Computed values

* ZrS2 (001) surface [Fd-3m, No. 227], 10.3 Å slab: DFT (r2SCAN) EA 5.2 eV
* BaScAgS2Se (110) surface [Cmcm, No. 63], 11.5 Å slab: r2SCAN+rVV10 EA 3.0 eV